Computed values

Sr2AuP (R3m) / WC (remark: without LO-TO splitting) / highest phonon wavenumber at q = 0 (without LO–TO splitting): 228 1/cm
monoclinic Fe3Pt intermetallic (P2/m) / PET-OMat-S (machine-learned potential) (remark: without LO-TO splitting) / highest phonon wavenumber at q = 0 (without LO–TO splitting): 268 1/cm
ZrNb3FeN5 (Imm2) / PET-OMat-S (machine-learned potential) (remark: without LO-TO splitting) / highest phonon wavenumber at q = 0 (without LO–TO splitting): 551 1/cm
rhombohedral SrMg2Sb2O8 (R-3) / MACE-MPA-0 (machine-learned potential) (remark: without LO-TO splitting) / highest phonon wavenumber at q = 0 (without LO–TO splitting): 748 1/cm